Computed values

| formula | symmetry | method | V/N [Å³/atom] |
|---|---|---|---|
| orthorhombic KLiTlTaSe$_{4}$ | I222 | DFT-PBEsol | 26.8 |